orthorhombic Ga8S8TeSe3 (No. 25)
functional: PET-OMat-S (machine-learned potential)
transverse wave speed c_T in a polycrystalline solid: 2.245 km s⁻¹
θ_D from the mean sound velocity: 248.6 K